Computed values

According to WC, the Ir-Pt-Cu-Al compound IrPtCu₂Al₈ in P422, no. 89 (remark: doubtful: it includes the strain energy of another functional's geometry) has an energy of mixing from PtCuAl4 and IrCuAl4 in the I422 structure of -1.741 meV/atom.